[r²SCAN + SOC] YbAuSb [#186] (remark: The undoped crystal's own electrons and holes change the coefficient by 10 μV/K or more up to 10²¹ per cm³ at 300 K, up to 10²¹ at 600 K and up to 10²¹ at 900 K, and the second set's often at heavier doping and lower temperature too. Those values, of which some even have their sign reversed, hang on the overlap, and on giving electrons and holes the same relaxation time. r2SCAN can close a real gap): intrinsic electron or hole concentration at room temperature = 3.7e+20 cm^-3, intrinsic electron or hole concentration at 600 K = 8.2e+20 cm^-3, intrinsic electron or hole concentration at 900 K = 1.6e+21 cm^-3
[HSE06 + SOC] Ag2HgGeTeS3 [#8]: thermoelectric power of the undoped crystal at 600 K with density-of-states scattering = -654 μV/K, thermoelectric power of the undoped crystal at 900 K with density-of-states scattering = -427 μV/K
[r²SCAN] ScGe3 [#63]: dω/dP of the highest-frequency phonon = 4.6 cm-1/GPa, mode Grüneisen parameter γ of the highest optical phonon = 1.50, lowest mode gamma of vibrations at 50 cm-1 or higher = 0.8, bulk modulus = 86 GPa
[r²SCAN] SrHfSi2O7 [#5]: upper-bound estimate of the polarization reversal barrier Eb = 666 meV atom⁻¹, upper limit on the intrinsic ferroelectric switching field Esw = 176 MV/cm, energy difference ΔE (non-polar reference minus polar structure) = 666 meV atom⁻¹